DFT results

compound & case & functional & remark & result \\
\hline
pristine Cu(111) & bis(ethylcyclopentadienyl)ruthenium adsorbed on a full inhibitor layer of imidazole (bound by imidazole → C3H3N2* + ½ H2; 6.1 per nm²), less one molecule per cell,, 1.48 nm² cell, gas at 10 Pa & transition-state theory on optB88-vdW//r2SCAN+rVV10 & not checked against measurements; with estimated vibrations & log10 of the equilibrium fractional coverage by the intact molecule, ignoring reactions (250 °C) -6.8 \\
pristine W(110) & triisobutylaluminium adsorbed on a full inhibitor layer of (dimethylamino)trimethylsilane (bound by SiMe3(NMe2) → SiC5H14N* + ½ H2; 2.0 per nm²), 1.48 nm² cell, gas at 10 Pa & transition-state theory on optB88-vdW//r2SCAN+rVV10 & not checked against measurements; with estimated vibrations & log10 of the equilibrium fractional coverage by the intact molecule, ignoring reactions (250 °C) -6.2 \\
clean TiN(100) & iodoethane adsorbed, 1.16 nm² cell, gas at 10 Pa & transition-state theory on r2SCAN+rVV10 & not checked against measurements & log10 of the equilibrium fractional coverage by the intact molecule, ignoring reactions (250 °C) -6.0 \\
OH-terminated amorphous HfO₂ (6.7 OH nm⁻²) & tris(cyclopentadienyl)lanthanum adsorbed, 1.19 nm² cell, gas at 10 Pa & transition-state theory on HSE06-D3(BJ)//r2SCAN+rVV10 & not checked against measurements; one patch of a glass that a learned potential made & log10 of the equilibrium fractional coverage by the intact molecule, ignoring reactions (250 °C) 0.0 \\
methyl-functionalized amorphous SiO₂ (model of SiOCH) with 2.8 Si-CH₃/nm² and 1.4 OH/nm² & H2 adsorbed on a full inhibitor layer of butanoic acid (bound by nPrCOOH + OH* → C4H7O2* + H2O; 0.7 per nm²), 1.45 nm² cell, gas at 10 Pa & transition-state theory on ωB97M-V//r2SCAN+rVV10 & r2SCAN+rVV10 missed its lab check on layers' densities and losses; one patch of a glass that a learned potential made; the slab may have a lower form & log10 of the equilibrium fractional coverage by the intact molecule, ignoring reactions (250 °C) -6.7 \\
hydroxylated monoclinic ZrO2(-111), with 4.5 bridging OH per nm², carrying the product of Ru(C6H6)(chd) → Ru(C6H6)* + chd & H2 adsorbed, 1.33 nm² cell, gas at 10 Pa & transition-state theory on ωB97M-V//r2SCAN+rVV10 & not checked against measurements & log10 of the equilibrium fractional coverage by the intact molecule, ignoring reactions (250 °C) -7.9 \\
clean C54-TiSi₂(001) & (1-ethyl-1,4-cyclohexadiene)(ethylbenzene)ruthenium adsorbed, 1.57 nm² cell, gas at 10 Pa & transition-state theory on rev-vdW-DF2//r2SCAN+rVV10 & not checked against measurements; the adsorbed molecule has a nearly broken bond; the slab has a lower form & log10 of the equilibrium fractional coverage by the intact molecule, ignoring reactions (250 °C) 0.0 \\
amorphous MoO3 with 4.1 OH per nm² (a model of molybdenum's native oxide), carrying the product of O-H* + Ru(tmm)(CO)3 → O-Ru(CO)3(tmm·H)* & H2 adsorbed, 1.46 nm² cell, gas at 10 Pa & transition-state theory on r2SCAN+rVV10 & not checked against measurements; one patch of a glass that a learned potential made & log10 of the equilibrium fractional coverage by the intact molecule, ignoring reactions (250 °C) -5.8 \\
OH-terminated amorphous Al₂O₃ (7.2 OH nm⁻²) & bis(acetylacetonato)dioxomolybdenum adsorbed on a full inhibitor layer of bis(dimethylamino)dimethylsilane (bound by SiMe2(NMe2)2 + H* → SiC4H12N* + C2H7N; 1.8 per nm²), 1.11 nm² cell, gas at 10 Pa & transition-state theory on rev-vdW-DF2//r2SCAN+rVV10 & not checked against measurements; crowded by its periodic images; one patch of a glass that a learned potential made; the slab has a lower form; with estimated vibrations & log10 of the equilibrium fractional coverage by the intact molecule, ignoring reactions (250 °C) -9.0 \\
rutile SnO₂(110) with 4.7 nm⁻² terminal OH and 4.7 nm⁻² bridging OH & tetrakis(dimethylamido)hafnium adsorbed, 1.29 nm² cell, gas at 10 Pa & transition-state theory on r2SCAN+rVV10 & not checked against measurements; a lower, reacted state exists; an electron probably moves on adsorption; sensitive to the slab's thickness & log10 of the equilibrium fractional coverage by the intact molecule, ignoring reactions (250 °C) -5.8 \\
Si(100)-2×1:Cl, with a single Cl on every dimer atom & tetrakis(ethylmethylamido)hafnium adsorbed, 1.18 nm² cell, gas at 10 Pa & transition-state theory on optB88-vdW//r2SCAN+rVV10 & not checked against measurements; an electron probably moves on adsorption; crowded by its periodic images & log10 of the equilibrium fractional coverage by the intact molecule, ignoring reactions (250 °C) -6.2 \\
bare CoSi₂(111) slab with a Si-Co-Si top trilayer & MoCl5 adsorbed on a full inhibitor layer of aniline (bound by aniline → C6H6N* + H*; 3.6 per nm²), less one molecule per cell,, 1.10 nm² cell, gas at 10 Pa & transition-state theory on r2SCAN+rVV10 & not checked against measurements; with estimated vibrations & log10 of the equilibrium fractional coverage by the intact molecule, ignoring reactions (400 °C) 0.0 \\
GaN(0001) with 75% of the surface Ga atoms bearing OH and 25% bearing H₂O & Mo(CO)6 adsorbed, 1.05 nm² cell, gas at 10 Pa & transition-state theory on HSE06-D3(BJ)//r2SCAN+rVV10 & not checked against measurements; the polar slab has an unscreened field; the slab has a lower form & log10 of the equilibrium fractional coverage by the intact molecule, ignoring reactions (250 °C) -9.0 \\
pristine Mo(110) & MoCl5 adsorbed on a full inhibitor layer of iodoethane (bound by EtI → C2H5* + I*; 2.6 per nm²), 1.54 nm² cell, gas at 10 Pa & transition-state theory on optB88-vdW//r2SCAN+rVV10 & not checked against measurements; the inhibitors move aside, over an unknown barrier; with estimated vibrations & log10 of the equilibrium fractional coverage by the intact molecule, ignoring reactions (400 °C) 0.0 \\
bare Pt(111) & (cyclopentadienyl)tris(dimethylamido)hafnium adsorbed, 1.07 nm² cell, gas at 10 Pa & transition-state theory on rev-vdW-DF2//r2SCAN+rVV10 & this method missed its lab check on desorption; its electronic state is in doubt & log10 of the equilibrium fractional coverage by the intact molecule, ignoring reactions (250 °C) 0.0 \\
pristine Co(0001) & bis(ethylcyclopentadienyl)ruthenium adsorbed on a full inhibitor layer of bis(dimethylamino)dimethylsilane (bound by SiMe2(NMe2)2 → SiC6H17N2* + ½ H2; 0.7 per nm²), 1.47 nm² cell, gas at 10 Pa & transition-state theory on optB88-vdW//r2SCAN+rVV10 & not checked against measurements; with estimated vibrations & log10 of the equilibrium fractional coverage by the intact molecule, ignoring reactions (250 °C) -3.8 \\
β-Si₃N₄(0001) with surface group densities of 6.0 nm⁻² (OH) and 6.0 nm⁻² (NH) & MoCl5 adsorbed on a full inhibitor layer of bis(dimethylamino)dimethylsilane (bound by SiMe2(NMe2)2 + H* → SiC4H12N* + C2H7N; 2.0 per nm²), 1.50 nm² cell, gas at 10 Pa & transition-state theory on r2SCAN+rVV10 & not checked against measurements; the slab has a lower form; with estimated vibrations & log10 of the equilibrium fractional coverage by the intact molecule, ignoring reactions (400 °C) -8.6 \\
wurtzite CoO(0001) with 5.7 bridging OH per nm² (a model of native cobalt oxide) & MoO2Cl2 adsorbed on a full inhibitor layer of butylphosphonic acid (bound by BuPO3H2 → PC4H10O3* + H*; 2.8 per nm²), 1.40 nm² cell, gas at 10 Pa & transition-state theory on HSE06-D3(BJ)//r2SCAN+rVV10 & not checked against measurements; with estimated vibrations & log10 of the equilibrium fractional coverage by the intact molecule, ignoring reactions (400 °C) -5.1 \\
pristine Ru(0001) & bis(acetylacetonato)dicarbonylruthenium adsorbed on a full inhibitor layer of acetylacetone (enol) (bound by Hacac → C5H7O2* + ½ H2; 2.5 per nm²), less one molecule per cell,, 1.57 nm² cell, gas at 10 Pa & transition-state theory on optB88-vdW//r2SCAN+rVV10 & not checked against measurements; with estimated vibrations & log10 of the equilibrium fractional coverage by the intact molecule, ignoring reactions (250 °C) -1.5 \\
bare Ir(111) & tetrakis(dimethylamido)hafnium adsorbed on a full inhibitor layer of (dimethylamino)trimethylsilane (bound by SiMe3(NMe2) → SiC5H14N* + ½ H2; 1.9 per nm²), 1.59 nm² cell, gas at 10 Pa & transition-state theory on r2SCAN+rVV10 & not checked against measurements; with estimated vibrations & log10 of the equilibrium fractional coverage by the intact molecule, ignoring reactions (250 °C) -7.5 \\
pristine W-terminated WC(0001) surface & bis(cyclopentadienyl)ruthenium adsorbed, 0.88 nm² cell, gas at 10 Pa & transition-state theory on rev-vdW-DF2//r2SCAN+rVV10 & not checked against measurements; a lower, reacted state exists; the adsorbed molecule has a nearly broken bond & log10 of the equilibrium fractional coverage by the intact molecule, ignoring reactions (250 °C) 0.0 \\
bare cubic TaN(100), distorted & bis(dimethylamino)dimethylsilane adsorbed, 1.54 nm² cell, gas at 10 Pa & transition-state theory on r2SCAN+rVV10 & not checked against measurements; a structure isn't fully relaxed; the ideal slab's distortion is peculiar to this cell & log10 of the equilibrium fractional coverage by the intact molecule, ignoring reactions (250 °C) 0.0 \\